First-principles data

Task: estimate the PBE+D3 result for CaCdC2O6 in R-3 (on the lattice of CaMgC2O6).
Answer: computed band gap 4.05 eV

Task: estimate the HSE result for zinc(II) oxide in F-43m.
Answer: computed band gap 2.22 eV
In the lab, ZnO (F-43m) shows a band gap of 3.27 eV (zinc blende).

Task: estimate the PBE0 result for LiBePS4 in I-4.
Answer: computed band gap 4.59 eV

Task: estimate the DFT-LDA result for CdCl2-type cadmium(II) bromide (+3% uniaxial strain along [11-20]).
Answer: computed band gap 2.52 eV
When unstrained CdBr2 (R-3m) is measured, the band gap is 4.5 eV.

Q: What does WC give for lithium niobite in P63/mmc (+0.75% biaxial strain in the (0001) plane)?
A: The computed band gap is 1.62 eV.

Task: estimate the LAK result for half-Heusler LiAlSi.
Answer: computed band gap 0.69 eV

Task: estimate the GGA-PBE result for γ-TiCu (at 6 GPa).
Answer: computed band gap 0.00 eV

Q: What does r²SCAN give for Zr2TaC3 in I4/mmm?
A: The computed band gap is 0.00 eV.